DFT results

crystal; space group; method; result
Sr2NiP (strontium nickel phosphide); R3m, No. 160; r²SCAN+rVV10; "interband ε2 (0.5 eV) 23; interband ε2 (0.75 eV) 29; interband ε2 (1 eV) 11; interband ε2 (1.25 eV) 9.0; interband ε2 (1.5 eV) 6.0; interband ε2 (2 eV) 9.3"
RbPdAlF6 (rubidium palladium aluminum fluoride); Pnma, No. 62; DFT-r2SCAN; "quadrupole coupling size (Al) 4.10 MHz; highest NQR line (Al) 1.22 MHz"